Computed values

Compound & System & Functional & Remark & Interfacial N–Pd contact density (N in the film, Pd in the electrode) [per nm²] & Minimum N(film)–Pd(electrode) interatomic distance d$_{min}$ [Å] & Average N–Pd contact length (N in the film, Pd in the electrode) [Å] & Interfacial Sc–Pd contact density (Sc in the film, Pd in the electrode) [per nm²] & Minimum Sc(film)–Pd(electrode) interatomic distance d$_{min}$ [Å] & Average Sc–Pd contact length (Sc in the film, Pd in the electrode) [Å] \\
\hline
a shorted capacitor of wurtzite Al0.67Sc0.33N (0001) on Pt(111) and under Pd(111) & 8 cation planes thick, ordered alloy with zigzag chains of the rarer cation, fcc Pt and fcc Pd strained to fit the film, abrupt single-domain model, polarized away from the top interface, at the interface that the polarization points away from & r2SCAN+rVV10 & not checked against measurements & 10.9 & 2.07 & 2.11 & 14.5 & 2.65 & 3.34 \\